compound  symmetry  system  theory  result
Lu2AlSi2  Immm, #71  using the Hf2AlSi2 cell parameters  r²SCAN  room-temperature resistivity 14.0 μΩ cm
AlLaZnIn2  I-4m2  -  GGA-PBEsol  E_f -0.31 eV/atom
Pb2HgS2Se  P1, #1  -  GGA-PBEsol  maximum zone-centre vibrational frequency of the computational cell 252.5 cm^-1
SnSi5  I-4m2, #119  -  TASK  CBM effective mass 0.29 m_e